{"formula": "monoclinic WMo2S6", "sg": "Cm", "case": "free-standing 2D crystal, layer count 2", "xc": "PBE+D3(BJ)", "remark": "doubtful", "CBM depth below vacuum [eV]": 4.11}
{"formula": "rhombohedral In5PAsSb3", "sg": "R3m", "xc": "MACE-MPA-0 (machine-learned potential)", "Voigt–Reuss–Hill shear modulus [GPa]": 18.11, "aggregate Young's modulus Y (VRH) [GPa]": 47.93, "second-order elastic constant C11 [GPa]": 76.70, "second-order elastic constant C12 [GPa]": 34.05, "second-order elastic constant C13 [GPa]": 27.29, "second-order elastic constant C33 [GPa]": 75.85}
{"formula": "tetragonal TiAu2", "sg": "I4/mmm", "case": "(0 0 1) surface plane, 4.2-Å-thick slab", "xc": "AM05", "electronic DOS in a window of about ±0.2 eV centered on the Fermi energy [states/eV per atom]": 1.235, "spin polarization near the Fermi level [%]": 31.38, "largest local spin magnetic moment μ_spin [μ_B]": 0.777}
{"formula": "alpha-SnSe", "sg": "Pnma", "case": "sheet, 2 layers", "xc": "hybrid DFT (HSE06)", "computed min. direct gap [eV]": 1.521, "observed": "bulk SnSe (orthorhombic, Pnma): smallest direct gap 1.2 eV (300 K)"}
{"formula": "orthorhombic stannic oxide", "sg": "Cmmm", "case": "substitutional P impurity at the O site (P_O) (site 2 of 2), 6.25% P doping, -2.4% biaxial strain in the (110) plane", "xc": "DFT-PBE", "M_tot per cell [μ_B]": 1, "largest local spin magnetic moment μ_spin [μ_B]": 0.392}
{"formula": "monoclinic TaVO5", "sg": "P21/m", "case": "(0 1 0) surface plane, 9.3-Å-thick slab", "xc": "vdW-DF2", "ionization energy [eV]": 6.56}
{"formula": "tetragonal La3YAs4", "sg": "I4/mmm", "case": "substitutional Hf impurity at the Y site (Hf_Y), sublattice concentration 1/4", "xc": "DFT (LDA)", "electronic DOS in a window of about ±0.4 eV centered on the Fermi energy [states/eV per atom]": 0.161}
{"formula": "tetragonal ThRhSi3", "sg": "I4mm", "case": "(1 0 0) surface plane, 6.4-Å-thick slab", "xc": "DFT-PBEsol", "electronic DOS in a window of about ±0.2 eV centered on the Fermi energy [states/eV per atom]": 0.564}